Computed values

| formula | symmetry | theory | electron effective mass m* [m_e] |
|---|---|---|---|
| Ce2PuO4Se | P4/mmm | r2SCAN+U | 15.00 |
| RbAgCdSe2 | Cmme | r2SCAN+rVV10 | 0.27 |